Simulation summary

| Compound | Space group | Case | Method | Remark | Result |
|---|---|---|---|---|---|
| monoclinic IrBr₃ | C2/m, no. 12 | - | rev-vdW-DF2 | not checked against measurements; has imaginary modes | enthalpy of formation at 298 K from solid Ir and Br₂ gas at 1 bar (harmonic approximation) -0.486 eV per atom |
| two-atom system of uncharged Sr and Pd in free space | - | Φ = V/V_C, with V_C the bare-nucleus Coulomb repulsion, lowest electronic state found | scalar-relativistic r2SCAN | not checked against measurements | Coulomb screening factor for atoms 0.3 Å apart 0.125; Coulomb screening factor for atoms 0.35 Å apart 0.0987; Coulomb screening factor for atoms 0.4 Å apart 0.0801; Coulomb screening factor for atoms 0.45 Å apart 0.0633; Coulomb screening factor for atoms 0.5 Å apart 0.0507; Coulomb screening factor for atoms 0.6 Å apart 0.0343 |